According to r2SCAN+rVV10, RbAcSnS3 (space group P21/m) has an average Bader volume per Rb atom of 29.5 Å^3, an average Bader volume per Ac atom of 25.4 Å^3, an average Bader volume per Sn atom of 25.3 Å^3 and an average Bader volume per S atom of 37.0 Å^3. According to r2SCAN+rVV10, PaPu₃Rb₃S₈ (space group R3̄m, no. 166) has a minimum protactinium–sulfur bond distance d_min of 2.73 angstrom, a minimum plutonium–sulfur bond distance d_min of 2.80 angstrom and a minimum rubidium–sulfur bond distance d_min of 3.34 angstrom. According to r²SCAN, Ge₈RhSc₄ (space group Pmm2, no. 25) has an average Sc Bader charge of 1.54 e, an average Rh Bader charge of -1.07 e and an average Ge Bader charge of -0.63 e. At the r²SCAN level, RuScZn (space group I4mm, no. 107) shows a worst-axis resistivity scaling figure of merit ρ0 × λ of 24.7 ×10⁻¹⁶ Ω m².